| Compound | Symmetry | Case | Method | Result |
|---|---|---|---|---|
| Ca3Mg2Se5 | I-4, No. 82 | - | r2SCAN+rVV10 | shear modulus μ 39 GPa; modulus of elasticity 95 GPa |
| Ni2Pt3 | I4/mmm | (107) surface | r2SCAN meta-GGA | surface energy per unit area 2.0 J m⁻² |
| ZnGa2Ge2Te2S | P-3m1 | - | r2SCAN+rVV10 | magnetization M 0.0 Bohr magnetons per atom |
| RbPt2IrSe6 | C2/m, No. 12 | - | r2SCAN+rVV10 | bulk modulus B0 53 GPa |
| Zn24S23 | Pm, No. 6 | - | DFT-LDA | formation energy -0.8 eV/atom |
| La2O2(CO3) | C2/c | - | SCAN | mass per unit volume 5.38 g/cc |
| Cs8PdI6(213) surface | I4/mmm, No. 139 | - | r2SCAN+rVV10 | surface energy per unit area 0.2 J m⁻² |
| rhombohedral NaAsF6 | R-3 | - | r2SCAN meta-GGA | mass per unit volume 3.24 g/cc; atomisation energy per atom 3.74 eV/atom |
| Na3V(SO4)3 | R3c | - | HSE06 hybrid DFT | calculated bandgap 3.4 eV |
| YBi3O6 | R3, No. 146 | element: O, temperature: 1200, vacancies: 2 | PET-MAD corrected by SCAN, by classical dynamics | log10 of the O tracer diffusion coefficient (or its upper bound) at 1200 K with 2% O vacancies, from MD with a DFT-corrected potential -5.31 cm²/s; log10 partial ionic conductivity of oxygen at 1200 K with 2% of O sites unoccupied (DFT-corrected force-field MD, value or upper bound) 0.21 S/cm; O diffusion activation energy Ea (2% of O sites vacant, MD with a DFT-corrected MLIP) 0.58 eV |
| NaLiGa2Ge2Se8 | P-4, No. 81 | - | r2SCAN+rVV10 | shear modulus μ 11 GPa; modulus of elasticity 29 GPa |
| Sc3Mn4Fe14In4Sn14 | Amm2, No. 38 | - | r2SCAN meta-GGA | mass per unit volume 7.95 g/cc; density of states at the Fermi energy 0.40 per eV per atom |
| YScCoRuGa2 | Pmc21, No. 26 | - | r2SCAN meta-GGA | mass per unit volume 6.79 g/cc; energy above the convex hull of competing phases 76 meV per atom; atomisation energy per atom 4.66 eV/atom; density of states at the Fermi energy 0.70 per eV per atom |
| MgZnAlO2(BO3) | Pbam, No. 55 | - | TASK | calculated bandgap 6.0 eV |
| KSbTe | P21/m, No. 11 | - | r2SCAN+rVV10 | magnetization M 0.0 Bohr magnetons per atom |
| GdCo3B2 | P6/mmm, No. 191 | - | r2SCAN meta-GGA | bulk modulus B0 205 GPa |